DFT results

MACE-MPA-0 (machine-learned potential) gives an In atom occupying a Sn lattice site in orthorhombic ordered Sn₀.₂₅Si₀.₇₅O₂ (Immm, orthorhombic) (1 in 4) a ΔE_sub of 1.2 eV.

WC predicts that a neutral Al vacancy (site 3 of 3) in monoclinic InGa₂Al₃N₆ (Cm, monoclinic) (36-atom cell, from the pure elements) (remark: doubtful: it includes the strain energy of another functional's geometry) has a formation energy E_f of 9.5 eV.

HSE predicts that a (0 0 1) slab of rock-salt CaS (11.3 Å film) has an E_vac − E_VBM of 5.5 eV.

r²SCAN gives a Ge atom occupying a Si lattice site (next to 2 Si and 4 Ti) in orthorhombic ordered Zr₀.₂₅Ti₀.₇₅Si₂ (Amm2, orthorhombic) (6.25% Ge) a DOS near EF (about ±0.4 eV) of 0.269 states/eV per atom.

PBE+D3(BJ) predicts that a nanosheet of tetragonal ordered Zn₀.₂₅Cd₀.₇₅Se (I4̄2m, tetragonal) (3 layers) has a mh* (harmonic average over directions) of 0.417 m_0.

PW91 gives Heusler TiCo2Mn (Fm-3m) a net spin moment of 1.2 Bohr magnetons per atom.

rev-vdW-DF2 predicts that orthorhombic HfZrTiN₃ (Imm2, orthorhombic) has a DOS near EF (about ±0.4 eV) of 0.401 states/eV per atom.

GGA-PBEsol predicts that TaSiC2 (P63mc) has a cell length a of 3.204 angstrom, a c lattice constant of 10.98 angstrom, a D_calc of 7.928 g/cm3, a mean distance to the closest neighbouring atom of 1.958 angstrom and a shortest interatomic distance of 1.917 angstrom.

PBE+D3(BJ) gives a (112̄0) slab of rhombohedral Ba₂HF₃ (R3m, rhombohedral) (8.7 Å film) an E_vac − E_VBM of 3.8 eV.

PET-OMAD-S (machine-learned potential) predicts that trigonal CdGeN₂ (P3m1, trigonal) has an average volume per atom of 13 Å³ per atom.

PET-OMAD-S (machine-learned potential) gives a (0 1 0) slab of monoclinic ordered NbAs₀.₅P₀.₅ (Pc, monoclinic) (14.3 Å film) a surface formation energy of 2.0 J/m^2.

r²SCAN predicts that rhombohedral ordered VAl₀.₅Ga₀.₅O₃ (R3, rhombohedral) has a largest local magnetic moment (spin contribution) of 1.852 μ_B.

optB86b-vdW gives monoclinic CoNiSi₂ (P2₁, monoclinic) (remark: doubtful: it includes the strain energy of another functional's geometry) a formation energy from the elements of -0.5 eV/atom.

GGA-PBEsol gives cubic Zr₄Co₄BiSb₃ (P4̄3m, cubic) a formation energy from the elements of -0.7 eV/atom.

optB88-vdW gives orthorhombic InGa₂P₃ (Imm2, orthorhombic) a computed bandgap energy of 1.4 eV.

GGA-PBE gives PtPdSi (I-4m2) a formation energy from the elements of -0.7 eV/atom.